Calculated properties

We ran r2SCAN on monoclinic AgPO₃ (C2/c, No. 15) and found that its density is 4.75 g cm⁻³, its energy relative to the most stable decomposition products is 10 meV atom⁻¹ and its cohesion energy is 4.65 eV/atom.

When tetragonal HgBe₄Te₅ (I4̄, No. 82) is calculated with r2SCAN+rVV10, the density is 5.93 g cm⁻³, the energy relative to the most stable decomposition products is 18 meV atom⁻¹ and the cohesion energy is 3.25 eV/atom.